crystal	space group	system	theory	remark	result
anatase titanium dioxide	#141	copper incorporated on the titanium sublattice, charge +2, spin 5/2, about Cs symmetry, nucleus: O with 2 Ti at 1.92 to 1.94 Å and 1 Cu at 1.93 Å, 1.93 Å from the atom with the most spin	HSE06	a lower, rearranged state exists	isotropic ¹⁷O hyperfine coupling a -13.1 MHz; axial ¹⁷O hyperfine coupling b (A∥ = a + 2b) -4.59 MHz; quadrupole coupling eQVzz/h of ¹⁷O -4.39 MHz; field-gradient asymmetry η 0.26; net spin on the atom (in its Voronoi cell) 0.142 electrons; net s spin on the atom (in its PAW sphere) 0.009 electrons
cubic yttrium oxide	-	vacant yttrium site, charge +1, spin 1, on the Y site with 6 O at a mean 2.28 Å, about C1 symmetry, nucleus: O with 1 O at 1.32 Å and 2 Y at 2.58 to 2.62 Å, 3.84 Å from the atom with the most spin, mean of 2 alike	PBEsol on HSE06 geometries	the state is in doubt	isotropic ¹⁷O hyperfine coupling a -11.0 MHz; axial ¹⁷O hyperfine coupling b (A∥ = a + 2b) -37.4 MHz; net spin on the atom (in its Voronoi cell) 0.461 electrons
quartz (silica)	#154	pair made of fluorine in an interstitial position and hydrogen in an interstitial position, charge -1, spin 1/2, about C1 symmetry, nucleus: O with 2 Si at 1.60 to 1.70 Å, 2.29 Å from the atom with the most spin	r²SCAN on HSE06 geometries	this charge is never the stable one; in a test radical the isotropic part was over 25% off the all-electron value	isotropic ¹⁷O hyperfine coupling a -34.9 MHz; axial ¹⁷O hyperfine coupling b (A∥ = a + 2b) -9.60 MHz
HfZrO4	Pc	interstitial O, polar orthorhombic phase, Hf and Zr in alternate (001) planes, charge -1, spin 1/2, about C1 symmetry, nucleus: O with 1 O at 2.00 Å, 2 Hf at 2.07 to 2.44 Å and 2 Zr at 2.11 to 2.87 Å, part of the defect and with the most spin	PBEsol on HSE06 geometries	this charge is never the stable one	isotropic ¹⁷O hyperfine coupling a -40.9 MHz; axial ¹⁷O hyperfine coupling b (A∥ = a + 2b) -75.3 MHz; quadrupole coupling eQVzz/h of ¹⁷O -6.62 MHz; net spin on the atom (in its Voronoi cell) 0.472 electrons
sinoite (disilicon dinitride oxide)	-	tin incorporated on the silicon sublattice, charge -1, spin 1/2, about C1 symmetry, nucleus: O with 1 Si at 1.62 Å and 1 Sn at 2.02 Å, 2.02 Å from the atom with the most spin	HSE06	this charge is never the stable one	isotropic ¹⁷O hyperfine coupling a -137 MHz; axial ¹⁷O hyperfine coupling b (A∥ = a + 2b) -30.2 MHz; quadrupole coupling eQVzz/h of ¹⁷O 3.73 MHz; field-gradient asymmetry η 0.37; net spin on the atom (in its Voronoi cell) 0.192 electrons; net s spin on the atom (in its PAW sphere) 0.016 electrons
cubic indium oxide	-	iron incorporated on the indium sublattice, charge +2, spin 3/2, on the In site with 6 O at a mean 2.18 Å, about S6 symmetry, nucleus: O with 1 Fe at 1.91 Å and 3 In at 2.25 to 2.33 Å, 1.91 Å from the atom with the most spin, mean of 6 alike	HSE06	-	isotropic ¹⁷O hyperfine coupling a -6.08 MHz; axial ¹⁷O hyperfine coupling b (A∥ = a + 2b) 6.08 MHz; quadrupole coupling eQVzz/h of ¹⁷O -6.78 MHz; field-gradient asymmetry η 0.19; net spin on the atom (in its Voronoi cell) -0.046 electrons; net s spin on the atom (in its PAW sphere) 0.001 electrons
monoclinic HfO2	P21/c	Cu on Hf's site, charge -2, spin 1/2, about C1 symmetry, nucleus: O with 1 Cu at 1.91 Å and 2 Hf at 1.99 to 2.09 Å, 1.91 Å from the atom with the most spin	PBEsol on HSE06 geometries	-	isotropic ¹⁷O hyperfine coupling a -41.6 MHz; axial ¹⁷O hyperfine coupling b (A∥ = a + 2b) -13.6 MHz; quadrupole coupling eQVzz/h of ¹⁷O -2.96 MHz; net spin on the atom (in its Voronoi cell) 0.083 electrons
IGZO	#10	sulfur incorporated on the oxygen sublattice, Ga and Zn ordered in rows, charge +1, spin 1/2, on the O site with 2 Ga and 2 Zn at a mean 2.03 Å, about Cs symmetry, nucleus: O with 1 Zn at 1.95 Å and 3 In at 2.17 to 2.18 Å, 2.94 Å from the atom with the most spin	HSE06	this charge is never the stable one	isotropic ¹⁷O hyperfine coupling a -16.5 MHz; axial ¹⁷O hyperfine coupling b (A∥ = a + 2b) -11.8 MHz; quadrupole coupling eQVzz/h of ¹⁷O -0.85 MHz; field-gradient asymmetry η 0.35; net spin on the atom (in its Voronoi cell) 0.069 electrons; net s spin on the atom (in its PAW sphere) 0.003 electrons
monoclinic gallium oxide	-	nitrogen in an interstitial position, charge 0, spin 1/2, about C1 symmetry, nucleus: O with 1 N at 1.32 Å and 1 Ga at 1.90 Å, 1.32 Å from the atom with the most spin	HSE06	-	isotropic ¹⁷O hyperfine coupling a -27.7 MHz; axial ¹⁷O hyperfine coupling b (A∥ = a + 2b) -45.7 MHz; net spin on the atom (in its Voronoi cell) 0.246 electrons; net s spin on the atom (in its PAW sphere) 0.005 electrons; net p spin on the atom (in its PAW sphere) 0.201 electrons
alpha-alumina	-	oxygen self-interstitial, charge +1, spin 1/2, about C1 symmetry, nucleus: O with 4 Al at 1.87 to 1.99 Å, 2.34 Å from the atom with the most spin	PBEsol on HSE06 geometries	-	isotropic ¹⁷O hyperfine coupling a -4.94 MHz; axial ¹⁷O hyperfine coupling b (A∥ = a + 2b) -8.16 MHz; quadrupole coupling eQVzz/h of ¹⁷O 1.75 MHz; net spin on the atom (in its Voronoi cell) 0.048 electrons
hexagonal lanthanum oxide	#164	pair made of a vacant lanthanum site and a vacant oxygen site, charge -2, spin 1/2, on the O site with 4 La at a mean 2.39 Å, about Cs symmetry, nucleus: O with 6 La at 2.61 to 2.81 Å, 6.52 Å from the atom with the most spin, mean of 2 alike	DD-PBE0 on HSE06 geometries	-	isotropic ¹⁷O hyperfine coupling a -7.73 MHz; axial ¹⁷O hyperfine coupling b (A∥ = a + 2b) -1.12 MHz; quadrupole coupling eQVzz/h of ¹⁷O 0.51 MHz; net spin on the atom (in its Voronoi cell) 0.009 electrons
wurtzite zinc oxide	-	pair made of copper incorporated on the zinc sublattice and a vacant oxygen site, charge +2, spin 1/2, about Cs symmetry, nucleus: O with 4 Zn at 1.97 to 1.98 Å, 5.07 Å from the atom with the most spin	PBEsol on HSE06 geometries	-	isotropic ¹⁷O hyperfine coupling a -2.06 MHz; axial ¹⁷O hyperfine coupling b (A∥ = a + 2b) -1.92 MHz; quadrupole coupling eQVzz/h of ¹⁷O -0.69 MHz; net spin on the atom (in its Voronoi cell) 0.011 electrons
MgO	Fm-3m	C on O's site, charge +3, spin 1/2, about Cs symmetry, nucleus: O with 6 Mg at 2.07 to 2.15 Å, 2.48 Å from the atom with the most spin	r²SCAN on HSE06 geometries	this charge is never the stable one; in a test radical the isotropic part was over 25% off the all-electron value	isotropic ¹⁷O hyperfine coupling a -30.7 MHz; axial ¹⁷O hyperfine coupling b (A∥ = a + 2b) -10.1 MHz
monoclinic zirconia	-	pair made of carbon incorporated on the oxygen sublattice and hydrogen in an interstitial position, charge 0, spin 1/2, on the O site with 3 Zr at a mean 2.09 Å, about C1 symmetry, nucleus: O with 4 Zr at 2.17 to 2.31 Å, 2.91 Å from the atom with the most spin	r²SCAN on HSE06 geometries	this charge is never the stable one; in a test radical the isotropic part was over 25% off the all-electron value	isotropic ¹⁷O hyperfine coupling a -11.0 MHz; axial ¹⁷O hyperfine coupling b (A∥ = a + 2b) -3.47 MHz
hafnon (hafnium silicate)	-	pair made of a vacant oxygen site and a vacant silicon site, charge -1, spin 1/2, about C1 symmetry, nucleus: O with 1 Si at 1.62 Å and 2 Hf at 2.25 to 2.27 Å, 2.22 Å from the atom with the most spin	PBEsol on HSE06 geometries	this charge is never the stable one	isotropic ¹⁷O hyperfine coupling a -68.2 MHz; axial ¹⁷O hyperfine coupling b (A∥ = a + 2b) -16.9 MHz; quadrupole coupling eQVzz/h of ¹⁷O -4.04 MHz; net spin on the atom (in its Voronoi cell) 0.107 electrons
4H-silicon carbide	-	pair made of arsenic incorporated on the silicon sublattice and oxygen incorporated on the carbon sublattice, 4H polytype, charge +2, spin 1/2, on the hexagonal site of C and the quasi-cubic site of Si, about Cs symmetry, nucleus: O with 3 Si at 1.84 to 1.85 Å, part of the defect, 2.56 Å from the atom with the most spin	DD-PBE0 on HSE06 geometries	-	isotropic ¹⁷O hyperfine coupling a -107 MHz; axial ¹⁷O hyperfine coupling b (A∥ = a + 2b) -13.9 MHz; quadrupole coupling eQVzz/h of ¹⁷O 5.93 MHz; net spin on the atom (in its Voronoi cell) 0.109 electrons
wurtzite aluminum nitride	-	pair made of oxygen incorporated on the nitrogen sublattice and a vacant aluminum site, charge 0, spin 1, about Cs symmetry, nucleus: O with 3 Al at 1.82 Å, part of the defect, 3.55 Å from the atom with the most spin	HSE06	-	isotropic ¹⁷O hyperfine coupling a 1.28 MHz; axial ¹⁷O hyperfine coupling b (A∥ = a + 2b) 0.13 MHz; quadrupole coupling eQVzz/h of ¹⁷O 3.41 MHz; field-gradient asymmetry η 0.02; net spin on the atom (in its Voronoi cell) -0.001 electrons